DFT results

* Cd4Hg2S3Se3 in P3m1: DFT-PBEsol formation energy per atom -0.4 eV/atom
* La4RuNi3 in Pmm2, on the lattice of La4RuAu3: DFT-HSE06 computed energy band gap 0.0 eV
* Rh2ScYbTe2 in P-4m2: SCAN+rVV10 volume per atom 21 Å3/atom
* InSbTe2 in C2/m: DFT-r2SCAN a-axis lattice constant 18.76 Å, unit-cell parameter b 4.281 Å, lattice constant c 7.541 Å, mass density 5.401 g cm⁻³, ⟨d_NN⟩ 2.881 Å, β (conventional cell) 92.88 deg